Computed values

Q: What does DFT (r2SCAN) give for YSc2Sb (Cmcm, #63)?
A: The volume is 25.6 Å³ per atom.

Q: What does r²SCAN+rVV10 give for CuZn2AlTe4 (I-42m, #121)?
A: The volume is 27.6 Å³ per atom.